Computed values

With DFT-LDA, we obtain for Pt3Nb2S8 (P-3m1) (remark: doubtful: it includes the strain energy of another functional's geometry) a ΔHf of -0.65 eV per atom. With DFT (PBEsol), we obtain for NbTaC2 (P3m1) a V/N of 13.8 A^3/atom. With r2SCAN meta-GGA, we obtain for Hf2TiVO8 (Pmm2) (-0.8% axial strain in the [010] direction) a net magnetization of 0.08 μB per atom. Calculations on C16H22S8 (P-1) with rVV10 yield a ρ_calc of 1.454 g/cm³, a mean NN distance of 1.248 Å, a unit-cell edge length a of 7.369 Å, a b of 8.317 Å, a c of 9.683 Å and an average distance from the S site to its first coordination shell of 1.742 Å. With PET-OMat-S (machine-learned potential), we obtain for In3GaAs2Sb2 (Pmm2) a V/N of 31.4 A^3/atom. Calculations on an ultrathin sheet of Mo2S2SeTe (in-plane εxx = εyy = +1.6%) with MGGAC yield an electron band mass of 0.49 m_0. Calculations on Cu4SnSiS6 (Cm) with DFT (PBEsol) yield a ΔHf of -0.43 eV per atom. Calculations on ScRhIn5 (P4/mmm) with MACE-MPA-0 (machine-learned potential) yield a V/N of 22.6 A^3/atom. With HSE06+D3(BJ), we obtain for C6H2Br4 (P21/c) (remark: doubtful: it includes the strain energy of another functional's geometry) a ΔHf of 0.01 eV per atom. Calculations on Pb4STe3 (P4/mmm) (-1% uniaxial strain along [001]) with PET-OMat-S (machine-learned potential) yield a V/N of 33.2 A^3/atom. Calculations on Ir3PtCu2Al10 (Amm2) with r2SCAN meta-GGA yield a calculated band gap Eg of 0.00 eV. With r2SCAN meta-GGA, we obtain for Eu3SnZnTe5 (R3m) (-1.5% biaxial strain in the (0001) plane) a highest spin moment of any atom of 6.929 Bohr magnetons, a strain-induced change in total energy of 2.914 meV atom⁻¹ and a ⟨σ∥⟩ (tension positive) of -0.959 GPa. Calculations on NbTi2SiC4 (P3m1) with HSE06 hybrid DFT yield a calculated band gap Eg of 0.00 eV. With DFT (PBEsol), we obtain for PbAl2ZrO6 (R32) a ΔHf of -2.64 eV per atom. With DFT (PBEsol), we obtain for TaTiIr10 (Pmmm) (under biaxial strain of +1% in the (001) plane) a V/N of 14.4 A^3/atom. With WC, we obtain for PtZn7 (Fm-3m) (under biaxial strain of +1.5% in the (110) plane) an average DOS within approximately ±0.2 eV of the Fermi level of 0.249 states/eV per atom.